Compound	Space group	Case	Theory	Frequency below which heat is carried in 100 nm grains (50%) [cm-1]	Frequency below which heat is carried in 100 nm grains (90%) [cm-1]
Mn$_2$VSe$_6$	C2/m, No. 12	at T = 300 K	r2SCAN+rVV10	53	104
Ag3NbSe4	P-43m	at 600 K	r2SCAN+rVV10	22	53
orthorhombic Cu2ZnGeS4	-	at 600 K	r2SCAN meta-GGA	50	96
low-temperature CrI$_3$	-	at T = 600 K	r2SCAN+U+rVV10	38	86
ZnBeGe$_2$N$_4$	I-4, No. 82	at T = 300 K	r2SCAN meta-GGA	127	220
BiCu3S4	I-42m	at 300 K	r2SCAN meta-GGA	44	112
La2SnO2S3	Pnma	at 300 K	r2SCAN meta-GGA	72	342
PbVO$_3$Cl	Pnma, No. 62	at T = 300 K	r2SCAN+rVV10	235	482
RbEu(SO$_4$)$_2$	C2/c, No. 15	at T = 300 K	r2SCAN meta-GGA	44	170
SrTa2O6	C2/m	at 600 K	r2SCAN meta-GGA	76	464
trirutile Al$_2$TeO$_6$	-	at T = 300 K	r2SCAN meta-GGA	157	389
GeS$_2$	Ibam, No. 72	at T = 600 K	r2SCAN+rVV10	103	238
NaLaCoWO6	P21	at 600 K	r2SCAN+U	57	360
rhodonite (MnSiO$_3$)	P-1, No. 2	at T = 300 K	r2SCAN+U	64	292
ordered CrSI$_{0.5}$Br$_{0.5}$	Pmm2, No. 25	at T = 300 K	r2SCAN+rVV10	95	230
CaO	P6$_3$/mmc, No. 194	at T = 600 K	r2SCAN meta-GGA	137	263
AlAsO$_3$	R-3, No. 148	at T = 600 K	r2SCAN+rVV10	99	321
CsDyS$_2$	R-3m, No. 166	at T = 600 K	r2SCAN+rVV10	56	115
PdPtS$_2$	Pmna, No. 53	at T = 300 K	r2SCAN meta-GGA	76	160
8H perovskite NaBa$_4$Ru$_3$O$_{12}$	-	at T = 300 K	r2SCAN meta-GGA	55	166
CuFeAlO4	P21	at 300 K	r2SCAN+U	85	188
Sr$_3$MgSi$_2$O$_8$	C2/c, No. 15	at T = 300 K	r2SCAN meta-GGA	91	330
MgZnZrO4	Imma	at 600 K	r2SCAN meta-GGA	83	259
LaPO4	Cmcm	at 600 K	r2SCAN meta-GGA	76	282
O'3-NaMnO$_2$	-	at T = 300 K	r2SCAN+U	179	361
Pt$_2$Te$_3$	R-3m, No. 166	at T = 300 K	r2SCAN+rVV10	61	99
K$_2$ZnP$_2$O$_7$	P4$_2$/mnm, No. 136	at T = 300 K	r2SCAN meta-GGA	48	212
LaYV$_2$O$_8$	I-4m2, No. 119	at T = 600 K	r2SCAN meta-GGA	69	265
AlScLa2S6	P2_1/c, monoclinic	at 300 K	r2SCAN meta-GGA	57	267
K$_3$B$_6$O$_{10}$Br	R3m, No. 160	at T = 300 K	r2SCAN meta-GGA	78	504
Nb$_2$NiSe$_2$S$_4$	C2/m, No. 12	at T = 300 K	r2SCAN+rVV10	81	198
PtVO4	I41md	at 600 K	r2SCAN meta-GGA	100	222